DFT results

Compound  Symmetry  System  Functional  Remark  Computed HOMO-LUMO gap [eV]
Li6VCl8  Fm-3m  -  mBJ  -  3.657
Al$_4$As$_3$Bi  P3m1  -  PBE+D3  -  0.000
6R-CaGe$_2$  -  neutral vacant calcium site (Va$_\text{Ca}$), 24-atom cell  vdW-DF-cx  -  0.000
B$_2$Si$_{13}$Sn$_{15}$  P1  middle pair  LDA  -  0.000
GeSi$_4$  R$\bar{3}$m  magnesium replacing silicon (Mg$_\text{Si}$) (site 4 of 4), 4.17% Mg  r2SCAN  doubtful: the moment doesn't fit the electron count, so bands are partly filled on this k-mesh  0.000
Y$_2$Sc$_3$N$_5$  Immm  carbon replacing nitrogen (C$_\text{N}$) (next to 4 Sc and 2 Y), 20% C  AM05  -  0.000
CdZnSe$_2$  P3m1  bismuth replacing selenium (Bi$_\text{Se}$) (next to 3 Cd and 1 Zn), 1 in 16  PBEsol  doubtful: the moment doesn't fit the electron count, so bands are partly filled on this k-mesh  0.000
Cd2Hg3ZnSe6  Cm  -  PBE  -  0.000
BaTiO3  Pm  neutral H interstitial, 30-atom cell  mBJ  -  0.000
Ge$_2$Si$_5$  Imm2  neutral silicon interstitial (Si$_\text{i}$), 28-atom cell  HSE06  -  0.000
HfTi$_3$AlN$_3$  P$\bar{3}$m1  oxygen replacing nitrogen (O$_\text{N}$) (site 1 of 4), 16.7% O  r2SCAN  -  0.000
Hf$_2$SnSe$_6$  P$\bar{3}$m1  -  LDA  -  0.161